## anatase (titanium dioxide), substitutional scandium impurity at the titanium site (Sc_Ti), total magnetic moment 1 μB for q = 0 and 0 μB for q = -1
HSE06 results
remark: the same atoms are lower as another defect; the host also self-traps holes; from an extrapolated curve; such barriers missed their lab check, and real ones can be far lower
classical barrier for hole capture at charge state -1 (configuration-coordinate diagram): 0.04 eV
nonradiative hole capture barrier in the Marcus approximation, charge state -1 before capture: 0.06 eV

## β-silicon carbide, substitutional cobalt impurity at the silicon site (Co_Si), total magnetic moment 0 μB for q = +1 and 1 μB for q = 0
r2SCAN results
remark: from an extrapolated curve; such barriers missed their lab check, and real ones can be far lower
classical electron capture barrier at charge +1 from the configuration coordinate diagram: 0.20 eV

## 2H-aluminum nitride, substitutional germanium impurity at the aluminum site complexed with a nitrogen vacancy (Ge_Al–V_N), total magnetic moment 0 μB for q = -2 and 1 μB for q = -3
r2SCAN results
remark: such barriers missed their lab check, and real ones can be far lower
classical electron capture barrier at charge -2 from the configuration coordinate diagram: 0.00 eV
Marcus barrier height for electron trapping at the defect with charge -2: 0.00 eV

## β-gallium(III) oxide, substitutional calcium impurity at the gallium site complexed with a gallium vacancy (Ca_Ga–V_Ga), Ga sites: CN = 4 to O, d_avg = 1.84 Å, and CN = 6 to O, d_avg = 2.00 Å, M = 0 μB (q = -2), 1 μB (q = -3), metastable at q = -2
DD-r2SCAN results
remark: one charge is never the lowest (negative U); may be a broken-symmetry spin state; the pair isn't bound at some charges; an unsure charge correction; the carrier's state changes on the way, so the curve is extrapolated; from an extrapolated curve; such barriers missed their lab check, and real ones can be far lower
classical electron capture barrier at charge -2 from the configuration coordinate diagram: 0.44 eV

## HfO2 (Pca21), C on O's site, on the O site with 4 Hf neighbours at a mean 2.18 Å, net spin 0 μB at charge +6 and 1 μB at charge +5, in a metastable form at charge +6
r2SCAN results
remark: it has rearranged away from the named sites; one charge is never the lowest (negative U); an unsure charge correction; the carrier changes its orbital on the way; a lower structure may be missing; from an extrapolated curve; such barriers missed their lab check, and real ones can be far lower
classical barrier for hole capture at charge state +5 (configuration-coordinate diagram): 0.13 eV

## α-aluminum oxide, substitutional technetium impurity at the aluminum site (Tc_Al), total magnetic moment 3 μB for q = +1 and 2 μB for q = 0
r2SCAN results
remark: from an extrapolated curve; such barriers missed their lab check, and real ones can be far lower
classical electron capture barrier at charge +1 from the configuration coordinate diagram: 1.88 eV

## diamond cubic silicon (Fd-3m, cubic), substitutional zinc complexed with carbon in an interstitial position (Zn_Si–C_i), total spin moment of 1 μB in the -1 charge state and 0 μB in the -2 charge state, with a metastable structure in the -1 charge state
HISS results
remark: the same atoms are lower as another defect; such barriers missed their lab check, and real ones can be far lower
classical electron capture barrier at charge -1 from the configuration coordinate diagram: 0.00 eV
Marcus barrier height for electron trapping at the defect with charge -1: 0.00 eV
nonradiative hole capture barrier in the Marcus approximation, charge state -2 before capture: 2.49 eV

## beta-silicon nitride (P63/m, hexagonal), substitutional technetium impurity at the silicon site (Tc_Si), total spin moment of 0 μB in the -3 charge state and 1 μB in the -4 charge state, with a metastable structure in the -4 charge state
DD-r2SCAN results
remark: one charge is never the lowest (negative U); an unsure charge correction; such barriers missed their lab check, and real ones can be far lower
classical electron capture barrier at charge -3 from the configuration coordinate diagram: 0.05 eV
Marcus barrier height for electron trapping at the defect with charge -3: 0.05 eV